Task: estimate the r2SCAN+rVV10 result for the reaction SiH3(NiPr2) → SiH3* + NiPr2* (dissociative adsorption) on W(110) surface, no adsorbates or surface termination groups (1.13 nm² slab cell).
Answer: Bader charge of reacting W (TS) 0.50 e, Bader charge of reacting Si (TS) 1.32 e and Bader charge of reacting N (TS) -1.14 e